Relaxed structures from a DFT study of interstitial H near the interface of SiO2 on the polar faces of 4H-SiC (model 3)

They can include metastable forms and reference structures, such as a clean host or a free molecule. Learned potentials proposed many of the starting structures, and made any amorphous part.

A periodic cell (C91H9O62Si119, charge -1), relaxed in HSE06:
281
Lattice="11.0972 0 0 -0.4268 11.089 0 -0.2774 0.1456 26.3739" pbc="T T T"
C 4.114 4.495 0.618
C 3.276 7.477 0.582
C 0.033 0.061 0.744
C 8.027 0.79 0.683
C 5.024 1.528 0.713
C 10.125 3.016 0.743
C 7.129 3.765 0.687
C 1.157 5.212 0.739
C 5.504 9.644 0.684
C 1.951 2.178 0.765
C 9.286 5.968 0.784
C 6.313 6.71 0.773
C 0.331 8.174 0.788
C 8.504 8.98 0.811
C 2.408 10.416 0.822
Si 9.77 1.268 1.29
Si 6.731 2.029 1.323
Si 3.706 2.75 1.256
Si 8.845 4.248 1.333
Si 5.842 4.985 1.319
Si 2.856 5.742 1.29
Si 5.01 7.937 1.312
Si 4.179 10.886 1.292
Si 0.726 3.496 1.356
Si -0.109 6.445 1.353
Si 8.033 7.207 1.372
Si 2.037 8.662 1.359
Si 10.218 9.453 1.4
Si 7.172 10.181 1.378
Si 1.618 0.529 1.645
C 9.722 1.289 3.208
C 6.723 2.026 3.208
C 3.715 2.761 3.178
C 0.746 3.485 3.242
C 8.844 4.237 3.223
C 5.855 4.984 3.204
C 2.866 5.747 3.193
C -0.109 6.41 3.21
C 8.043 7.225 3.249
C 5.023 7.94 3.205
C 2.099 8.677 3.21
C 10.128 9.47 3.241
C 7.152 10.169 3.246
C 4.17 10.897 3.203
C 1.602 0.504 3.431
Si 6.294 0.302 3.848
Si 8.435 2.516 3.838
Si 5.43 3.259 3.821
Si 2.454 4.017 3.829
Si 7.581 5.493 3.838
Si 4.567 6.219 3.83
Si 6.739 8.425 3.848
Si 3.754 9.172 3.848
Si 3.322 1.037 3.886
Si 0.32 1.772 3.907
Si 10.562 4.727 3.85
Si 1.542 7.016 3.891
Si 9.822 7.727 3.901
Si 8.868 10.664 3.862
Si 0.735 9.758 3.972
H 0.344 8.186 4.511
C 6.299 0.297 5.744
C 8.435 2.515 5.739
C 5.442 3.257 5.723
C 2.463 3.999 5.737
C 7.576 5.476 5.738
C 4.59 6.217 5.733
C 6.719 8.43 5.746
C 3.33 1.047 5.777
C 0.319 1.791 5.792
C 10.572 4.741 5.753
C 1.628 6.939 5.79
C 9.702 7.693 5.795
C 3.74 9.175 5.753
C 0.764 9.921 5.849
C 8.865 10.652 5.762
Si 6.723 2.024 6.345
Si 5.867 4.986 6.343
Si 1.611 0.56 6.406
Si 9.713 1.285 6.377
Si 3.741 2.773 6.364
Si 0.757 3.517 6.378
Si 8.865 4.247 6.35
Si 2.894 5.716 6.378
Si -0.093 6.47 6.387
Si 8.002 7.201 6.369
Si 5.012 7.938 6.364
Si 2.039 8.671 6.411
Si 10.145 9.417 6.412
Si 7.157 10.15 6.363
Si 4.169 10.893 6.376
C 6.722 2.019 8.232
C 8.873 4.25 8.238
C 5.864 4.985 8.236
C 1.608 0.561 8.308
C 9.717 1.282 8.258
C 3.735 2.773 8.252
C 0.763 3.516 8.275
C 2.889 5.721 8.275
C -0.089 6.475 8.285
C 8.01 7.202 8.259
C 5.01 7.934 8.26
C 2.039 8.677 8.307
C 10.143 9.423 8.31
C 7.157 10.141 8.258
C 4.163 10.892 8.265
Si 7.158 3.754 8.827
Si 10.991 0.06 8.927
Si 8.01 0.782 8.854
Si 5.004 1.536 8.864
Si 2.042 2.286 8.916
Si 10.149 3.005 8.867
Si 4.155 4.488 8.885
Si 1.183 5.241 8.909
Si 9.3 5.981 8.876
Si 6.307 6.713 8.863
Si 3.308 7.438 8.919
Si 0.33 8.198 8.941
Si 8.443 8.916 8.916
Si 5.445 9.657 8.877
Si 2.458 10.405 8.914
C 8.004 0.77 10.73
C 10.15 2.994 10.75
C 7.163 3.756 10.694
C 6.316 6.716 10.744
C -0.114 0.069 10.841
C 4.994 1.536 10.752
C 2.047 2.293 10.829
C 4.146 4.489 10.781
C 1.177 5.244 10.812
C 9.319 5.985 10.764
C 3.299 7.434 10.833
C 8.455 8.906 10.833
C 5.443 9.651 10.767
C 2.456 10.409 10.812
C 0.337 8.213 10.866
Si 6.722 2.022 11.27
Si 8.882 4.249 11.299
Si 5.875 4.986 11.295
Si 1.607 0.563 11.432
Si 9.667 1.295 11.418
Si 0.739 3.519 11.404
Si 8.023 7.159 11.427
Si 5.024 7.92 11.382
Si 7.155 10.14 11.377
Si 4.172 10.893 11.383
Si 3.762 2.781 11.462
Si 2.873 5.704 11.468
Si -0.086 6.481 11.456
Si 2.05 8.7 11.486
Si 10.149 9.441 11.507
C 6.717 2.002 13.081
C 8.91 4.26 13.122
C 5.857 4.992 13.111
C 1.607 0.598 13.318
C 9.61 1.308 13.347
C 0.709 3.526 13.287
C 5.03 7.886 13.258
C 7.142 10.114 13.254
C 4.193 10.889 13.27
C 3.798 2.788 13.445
C 2.865 5.683 13.431
C -0.06 6.495 13.379
C 8.029 7.11 13.355
C 2.084 8.73 13.426
C 10.156 9.468 13.472
Si 6.327 0.339 13.761
Si 0.239 1.804 13.831
Si 8.283 2.661 13.843
Si 6.743 8.355 13.829
Si 3.362 1.03 13.91
Si 5.652 3.307 13.873
Si 10.514 4.768 13.879
Si 7.538 5.269 13.864
Si 4.634 6.144 13.851
Si 2.391 3.92 14.029
Si 1.652 7.005 14.028
Si 9.715 7.69 14.003
Si 3.859 9.166 13.953
Si 8.779 10.667 13.986
Si 0.808 10.002 14.058
C 7.165 3.735 15.088
O 6.454 0.561 15.378
O 0.09 1.877 15.444
O 3.422 0.848 15.534
O 10.211 4.84 15.513
O 4.855 5.939 15.463
H 9.696 7.66 15.486
O 6.714 8.253 15.455
O 4.236 9.142 15.586
O 8.461 10.681 15.622
O 2.051 3.642 15.664
O 1.772 7.207 15.668
O 1.012 10.255 15.706
H 7.168 3.729 16.172
Si 7.113 11.1 16.437
Si 1.014 2.657 16.505
Si 5.558 8.741 16.474
Si 2.395 0.177 16.583
Si 10.519 4.893 17.094
Si 4.713 6.046 17.056
Si 1.866 6.767 17.221
O 1.703 1.458 17.323
O 6.306 9.946 17.261
O 7.912 1.19 17.458
O 0.01 3.44 17.501
O 0.595 5.88 17.495
O 3.18 5.887 17.48
O 5.225 7.527 17.489
O 5.502 4.852 17.781
O 2.713 10.544 17.807
O 9.336 5.498 18.026
O 1.83 7.855 18.416
Si 7.605 1.657 18.95
O 7.038 3.168 18.987
Si 5.731 4.096 19.187
Si 9.633 6.276 19.445
O 10.521 7.65 19.43
Si 2.584 10.538 19.42
O 4.475 3.173 19.623
O 6.528 0.681 19.677
Si 0.922 8.22 19.721
O 8.997 1.589 19.773
O 1.165 9.831 19.833
O 3.837 9.625 19.911
O 8.18 6.698 19.99
O 3.065 0.945 20.055
O 6 5.219 20.311
O 10.409 5.184 20.367
O 5.88 7.868 20.499
Si 3.848 2.184 20.756
Si 6.78 6.556 20.771
Si 4.782 8.936 21.029
O 1.374 7.629 21.168
Si 6.281 0.603 21.288
Si 9.059 1.672 21.381
O 5.025 1.539 21.66
O 2.928 3.058 21.744
O 5.591 10.161 21.731
O 9.444 3.165 21.804
Si 10.36 4.485 21.823
O 10.113 0.633 22.005
O 7.599 1.247 21.963
O 3.82 8.132 22.032
O 2.798 5.701 22.085
O 7.116 6.37 22.343
Si 2.48 7.278 22.303
O 0.705 4.147 22.431
Si 2.305 4.258 22.626
O 9.63 5.524 22.793
O 8.764 9.626 23.271
Si 8.24 5.982 23.429
Si 9.501 11.056 23.463
O 2.035 7.594 23.857
O -0.128 11.067 24.123
O 2.71 4.189 24.201
O 8.652 7.27 24.284
Si 8.054 8.735 24.424
O 9.006 0.822 24.46
O 7.73 4.909 24.486
O 6.449 8.629 24.508
O 5.263 4.106 24.626
O 7.141 2.428 24.677
O 3.969 9.098 24.69
O 5.95 11.104 24.682
O 4.08 6.389 24.753
Si 3.911 4.813 25.129
Si 3.182 7.718 25.063
Si 7.582 0.99 25.211
Si 6.744 3.869 25.215
Si 5.385 9.671 25.209
Si 0.823 0.422 25.581
O 1.361 1.991 25.73
O 8.522 9.418 25.795
O 1.75 10.587 25.786
H 4.751 1.661 25.989
H 9.887 3.188 26.02
H 0.848 5.33 26.015
H 9.014 6.128 26.07
H 6.06 6.855 26.053
H 0.05 8.334 26.065

A periodic cell (C91H9O62Si119, net moment 1 μB), relaxed in HSE06:
281
Lattice="11.0972 0 0 -0.4268 11.089 0 -0.2774 0.1456 26.3739" pbc="T T T"
C 4.115 4.494 0.607
C 3.272 7.482 0.584
C 0.034 0.058 0.748
C 8.029 0.789 0.678
C 5.025 1.527 0.706
C 10.125 3.015 0.736
C 7.129 3.765 0.681
C 1.152 5.218 0.743
C 5.504 9.646 0.683
C 1.952 2.183 0.753
C 9.289 5.968 0.789
C 6.307 6.71 0.765
C 0.33 8.174 0.789
C 8.506 8.98 0.813
C 2.409 10.415 0.829
Si 3.709 2.751 1.242
Si 9.768 1.266 1.281
Si 6.733 2.028 1.314
Si 0.723 3.498 1.344
Si 8.843 4.245 1.325
Si 5.842 4.982 1.306
Si 2.861 5.74 1.267
Si 5.007 7.941 1.304
Si 4.183 10.886 1.286
Si -0.11 6.453 1.358
Si 8.024 7.205 1.351
Si 2.03 8.66 1.363
Si 10.223 9.45 1.399
Si 7.171 10.183 1.371
Si 1.621 0.542 1.626
C 9.725 1.28 3.203
C 6.724 2.023 3.201
C 3.718 2.761 3.167
C 0.745 3.496 3.234
C 8.849 4.237 3.218
C 5.855 4.98 3.195
C 2.882 5.73 3.178
C -0.104 6.443 3.234
C 8.014 7.217 3.233
C 5.009 7.941 3.199
C 2.057 8.671 3.24
C 7.16 10.164 3.241
C 4.166 10.89 3.199
C 10.159 9.441 3.267
C 1.61 0.539 3.416
Si 6.297 0.299 3.847
Si 8.435 2.511 3.837
Si 5.433 3.256 3.818
Si 2.456 4.003 3.827
Si 7.573 5.477 3.836
Si 4.58 6.216 3.829
Si 6.722 8.431 3.847
Si 3.34 1.047 3.885
Si 0.31 1.791 3.907
Si 10.561 4.732 3.857
Si 1.601 6.952 3.863
Si 9.734 7.7 3.872
Si 3.746 9.171 3.857
Si 0.761 9.868 3.942
Si 8.872 10.658 3.87
H 0.336 8.168 4.696
C 6.299 0.295 5.739
C 8.435 2.513 5.734
C 5.441 3.256 5.717
C 2.462 4 5.731
C 7.576 5.475 5.732
C 4.587 6.216 5.726
C 6.719 8.428 5.74
C 3.329 1.046 5.771
C 0.319 1.79 5.786
C 10.57 4.738 5.752
C 1.615 6.948 5.771
C 9.714 7.695 5.777
C 3.74 9.174 5.754
C 0.762 9.909 5.829
C 8.866 10.65 5.763
Si 6.722 2.022 6.346
Si 5.865 4.983 6.346
Si 1.612 0.562 6.406
Si 9.712 1.286 6.381
Si 3.742 2.774 6.366
Si 0.757 3.515 6.383
Si 8.862 4.243 6.354
Si 2.894 5.715 6.376
Si -0.098 6.458 6.397
Si 7.998 7.198 6.368
Si 5.013 7.936 6.368
Si 2.047 8.673 6.419
Si 10.138 9.422 6.42
Si 7.154 10.149 6.368
Si 4.171 10.895 6.381
C 6.721 2.018 8.228
C 3.734 2.773 8.247
C 8.872 4.248 8.234
C 5.862 4.985 8.231
C 8.013 7.203 8.25
C 1.606 0.556 8.299
C 9.716 1.28 8.255
C 0.762 3.514 8.271
C 2.884 5.724 8.265
C -0.09 6.474 8.281
C 5.009 7.933 8.256
C 2.037 8.675 8.302
C 10.144 9.421 8.305
C 7.157 10.14 8.254
C 4.163 10.891 8.261
Si 7.156 3.753 8.829
Si 10.989 0.06 8.93
Si 8.008 0.782 8.857
Si 5.003 1.536 8.867
Si 2.042 2.285 8.918
Si 10.147 3.004 8.87
Si 4.154 4.488 8.885
Si 1.182 5.239 8.912
Si 9.298 5.979 8.878
Si 6.307 6.712 8.864
Si 3.308 7.438 8.922
Si 0.33 8.197 8.945
Si 8.442 8.915 8.919
Si 5.445 9.657 8.88
Si 2.459 10.404 8.916
C 8.003 0.769 10.727
C 4.993 1.536 10.749
C 10.149 2.993 10.747
C 7.162 3.755 10.69
C 6.317 6.716 10.738
C -0.115 0.067 10.838
C 2.045 2.291 10.823
C 4.144 4.49 10.776
C 1.176 5.244 10.808
C 9.318 5.985 10.76
C 3.298 7.434 10.829
C 8.455 8.905 10.829
C 5.442 9.65 10.763
C 2.455 10.408 10.808
C 0.336 8.212 10.862
Si 6.721 2.022 11.271
Si 8.88 4.248 11.3
Si 5.874 4.986 11.296
Si 1.606 0.562 11.433
Si 9.665 1.295 11.421
Si 0.738 3.518 11.405
Si 8.023 7.159 11.43
Si 5.023 7.919 11.383
Si 7.154 10.139 11.379
Si 4.172 10.893 11.385
Si 3.761 2.781 11.464
Si 2.872 5.704 11.471
Si -0.086 6.48 11.459
Si 2.05 8.699 11.489
Si 10.149 9.44 11.51
C 6.716 2.001 13.079
C 8.909 4.26 13.12
C 5.856 4.992 13.108
C 1.606 0.597 13.314
C 9.609 1.308 13.344
C 0.708 3.526 13.284
C 5.029 7.885 13.255
C 7.141 10.114 13.252
C 4.192 10.889 13.268
C 3.797 2.788 13.441
C 2.865 5.682 13.428
C -0.061 6.495 13.376
C 8.028 7.11 13.352
C 2.083 8.73 13.422
C 10.156 9.467 13.468
Si 6.327 0.338 13.762
Si 0.238 1.803 13.831
Si 8.281 2.661 13.843
Si 6.742 8.355 13.83
Si 3.362 1.03 13.91
Si 5.651 3.307 13.873
Si 10.513 4.768 13.88
Si 7.536 5.268 13.865
Si 4.634 6.143 13.852
Si 2.389 3.919 14.03
Si 1.651 7.004 14.029
Si 9.714 7.69 14.003
Si 3.859 9.166 13.954
Si 8.778 10.667 13.986
Si 0.808 10.002 14.059
C 7.163 3.735 15.086
O 6.456 0.561 15.376
O 0.088 1.877 15.442
O 3.421 0.848 15.531
O 10.207 4.841 15.51
O 4.857 5.937 15.461
H 9.695 7.661 15.485
O 6.713 8.252 15.454
O 4.237 9.143 15.583
O 8.46 10.68 15.619
O 2.048 3.641 15.661
O 1.771 7.206 15.666
O 1.013 10.255 15.703
H 7.166 3.729 16.17
Si 7.114 11.101 16.438
Si 1.011 2.657 16.505
Si 5.558 8.742 16.476
Si 2.395 0.178 16.584
Si 10.516 4.893 17.094
Si 4.714 6.046 17.057
Si 1.866 6.766 17.22
O 1.701 1.458 17.321
O 6.306 9.947 17.259
O 7.914 1.194 17.453
O 0.004 3.439 17.498
O 0.594 5.879 17.49
O 3.18 5.885 17.475
O 5.223 7.529 17.487
O 5.506 4.856 17.782
O 2.714 10.543 17.805
O 9.333 5.502 18.022
O 1.83 7.855 18.413
Si 7.608 1.66 18.946
O 7.042 3.171 18.986
Si 5.734 4.098 19.188
Si 9.63 6.28 19.441
O 10.519 7.652 19.425
Si 2.584 10.539 19.418
O 4.478 3.174 19.621
O 6.534 0.681 19.674
Si 0.92 8.223 19.715
O 9.001 1.592 19.769
O 1.165 9.833 19.831
O 3.837 9.625 19.91
O 8.18 6.701 19.992
O 3.068 0.945 20.054
O 6.003 5.217 20.317
O 10.408 5.187 20.363
O 5.876 7.867 20.503
Si 3.853 2.184 20.751
Si 6.78 6.557 20.771
Si 4.781 8.938 21.028
O 1.371 7.63 21.164
Si 6.285 0.602 21.284
Si 9.061 1.675 21.374
O 5.031 1.541 21.658
O 2.934 3.058 21.744
O 5.592 10.161 21.733
O 9.443 3.167 21.805
Si 10.361 4.486 21.816
O 10.119 0.639 22.003
O 7.606 1.24 21.964
O 3.818 8.14 22.038
O 2.802 5.706 22.088
O 7.119 6.377 22.346
Si 2.479 7.282 22.293
O 0.706 4.148 22.426
Si 2.305 4.26 22.615
O 9.637 5.525 22.795
O 8.763 9.626 23.272
Si 8.247 5.986 23.423
Si 9.502 11.056 23.451
O 2.033 7.597 23.855
O -0.127 11.05 24.121
O 2.708 4.191 24.197
O 8.66 7.269 24.293
Si 8.066 8.734 24.427
O 9.017 0.818 24.467
O 7.738 4.919 24.493
O 6.46 8.63 24.529
O 5.267 4.109 24.621
O 7.15 2.431 24.674
O 3.97 9.103 24.694
O 5.952 11.108 24.682
O 4.082 6.395 24.763
Si 3.912 4.815 25.111
Si 3.179 7.724 25.05
Si 7.588 0.991 25.2
Si 6.75 3.874 25.203
Si 5.389 9.675 25.203
Si 0.821 0.41 25.571
O 1.36 1.979 25.725
O 8.546 9.412 25.803
O 1.745 10.572 25.797
H 4.755 1.656 25.982
H 9.883 3.184 26.013
H 0.827 5.347 26.019
H 6.049 6.856 26.044
H 9.032 6.13 26.074
H 0.05 8.332 26.066
